First-principles data

## Sr<sub>5</sub>BiAs<sub>2</sub> [I4/mcm], neutral point defect V<sub>Sr</sub> (3-fold site), 32-atom cell
r²SCAN results
DOS within ~0.4 eV of E<sub>F</sub>: 0.239 states/eV per atom

## Ti4V2C3N3 [P4mm], Cr substituting for V (next to 4 C and 2 N), 1 in 8
r²SCAN results
remark: doubtful: the cells may differ in a second way, such as a distortion that only some of them made, so their differences needn't come from the stated change
DOS within ~0.4 eV of E<sub>F</sub>: 0.388 states/eV per atom